Calculated properties

Q: What does HSE06 give for Cs8Pb7CdO12 in R3, #146?
A: The volume per atom is 27.9 Å³ per atom.